Formula; Space group; Theory; Remark; E − E(F4̄3m ordering) [meV per atom]
LiNbIrAl; P42/mmc; hybrid DFT (HSE06); doubtful: it includes the strain energy of another functional's geometry; 169.9
tetragonal Hf1 In1 Rh1 Ru1; P4/nmm; r2SCAN-L; doubtful: it includes the strain energy of another functional's geometry; -10.73